Calculations on Cs2Pb2Cl3Br3 [P-4m2, #115] with PBEsol yield a lattice constant a of 5.748 Å, a lattice parameter c of 11.49 Å, a theoretical density of 4.488 g/cm³ and a mean distance to the closest neighbouring atom of 3.086 Å.